We ran HSE06 on the aluminum–nitrogen complex (Al_{Hf}–N_{O}) in HfZrO4 (#7) (polar orthorhombic phase, Hf and Zr in alternate (001) planes, charge +1, spin 1/2, on the O site with 2 Hf and 1 Zr at a mean 2.11 Å, about C1 symmetry) and found that its spin population summed over all Al atoms is 0.00 electrons, its spin population summed over all Hf atoms is 0.01 electrons, its spin population summed over all N atoms is 0.81 electrons, its spin population summed over all O atoms is 0.18 electrons and its spin population summed over all Zr atoms is 0.00 electrons.